DFT results

With r2SCAN+rVV10, we obtain for the reaction Si-H* + HfCl4 → Si-HfCl3* + HCl (ligand exchange on a hydrogen-ended surface) on H-terminated Si(111) with one H per top-layer Si atom (1.15 nm² supercell) a Hf–Si distance for the bond formed in the reaction, in the product of 2.69 Å.